Calculated properties

AgBiSnS4 (space group Imma) by PBEsol → bulk modulus 63 GPa
Sr3La4O9 (space group R32) by PBEsol → bulk modulus 100 GPa
Rb2Ra2S2O (space group Cm) by PBEsol → bulk modulus 16 GPa
Ca2MgNSb (space group P4/mmm) by PBEsol → bulk modulus 67 GPa
LiScSn2O6 (space group R3) by PBEsol → bulk modulus 142 GPa
YIrCoSi2 (space group I-4m2) by PET-OMat-S (machine-learned potential) → bulk modulus 158 GPa
V3PtN (space group Pm-3m) by HSE06 → bulk modulus 287 GPa
Ag8Sn3Ge (space group P1) by SevenNet-l3i5 (machine-learned potential) → bulk modulus 71 GPa
Ba2RhTaO6 (space group Fm-3m) by PBEsol → bulk modulus 183 GPa
WC-type tantalum arsenide by PBEsol → bulk modulus 189 GPa
TiTa2V3N6 (space group P3m1) by PBEsol → bulk modulus 338 GPa
Y3ZnHgIn (space group I4/mmm) by PET-OMat-S (machine-learned potential) → bulk modulus 59 GPa
Co5Pt (space group Cmmm) by PBEsol → bulk modulus 244 GPa
In6Bi3Te2Se (space group C2/m) by PBEsol → bulk modulus 50 GPa
Cs4Au3Ag (space group Pmm2) by MACE-MPA-0 (machine-learned potential) → bulk modulus 12 GPa
AgZnInTe2Se (space group P1) by PBEsol → bulk modulus 49 GPa
InAlPSb (space group P21/m) by PET-OMat-S (machine-learned potential) → bulk modulus 49 GPa
GaAl2BN4 (space group R3m) by PBEsol → bulk modulus 218 GPa
Ga2Al3Se8 (space group C2/m) by PBEsol → bulk modulus 65 GPa
Ti3Cu4Ge2 (space group P-62m) by MACE-MPA-0 (machine-learned potential) → bulk modulus 138 GPa
Cu3Au-type ZrIr3 by PBEsol → bulk modulus 298 GPa
Ca2HfZrGe2O10 (space group P-1) by SevenNet-0 (machine-learned potential) → bulk modulus 94 GPa
MgCdZn2Se4 (space group I-42m) by MACE-MPA-0+D3(BJ) (machine-learned potential) → bulk modulus 54 GPa
Cd2SnSiN4 (space group I-4) by PBEsol → bulk modulus 155 GPa